DFT results

| Crystal | Space group | System | Method | Remark | E_f [eV] |
|---|---|---|---|---|---|
| hafnium zirconium titanium oxide (Hf2ZrTiO8) | Pm, monoclinic | neutral O vacancy defect (next to 1 Ti), pure-element reservoirs, 24-atom supercell | SevenNet-l3i5+D3(BJ) (machine-learned potential) | - | 6.00 |
| InN (indium nitride) | - | neutral Li interstitial, 36-atom host supercell, N-rich regime | revPBE+D3(BJ) | doubtful: it includes the strain energy of another functional's geometry | -0.22 |
| Ge1 N2 O1 Si1 | P1, triclinic | neutral Si on the Ge site, pure-element reservoirs, 30-atom supercell | MACE-MPA-0 (machine-learned potential) | - | -2.67 |
| zirconium titanium nitride (ZrTi2N3) | P-3m1, trigonal | neutral Zr on the Ti site, pure-element reservoirs, 24-atom supercell | DFT-r2SCAN | - | 0.23 |